First-principles data

Zr at the coincidence interface of Ir(111) with Ta-terminated WC-type TaN(0001), one solute atom per 1.02 nm², matched at 16:13 surface cells, rotated by 13.9°, TaN strained by 2.7% and 2.7%; r²SCAN (remark: not checked against measurements; an idealized interface, with no sites tried inside the TaN); minimum segregation energy over all sites, relative to a substitutional site in bulk Ir (negative if bound) 0.00 eV
P segregated to the coincidence interface between Ir(111) and TiN(001), 1 solute per 1.02 nm², 16:11 surface unit cell match, twist angle 4.3°, TiN strain 3.6% and 0.3%; PBEsol (remark: not checked against measurements; an idealized interface, with no sites tried inside the TiN); minimum segregation energy over all sites, relative to a substitutional site in bulk Ir (negative if bound) -1.38 eV
Ag at the Ir/β-Si3N4 coincidence phase boundary, (111) plane of Ir against (0001) plane of β-Si3N4, solute replacing Ir, d = 1.0 Å from the interface plane, solute density 1/1.60 nm⁻², coincidence cell 25:3, twist 30°, ε(Si3N4) = 3.2%, 3.2%; r²SCAN (remark: not checked against measurements; an idealized interface, with no sites tried inside the Si3N4); solute binding energy relative to a substitutional site in bulk Ir, negative if bound -1.08 eV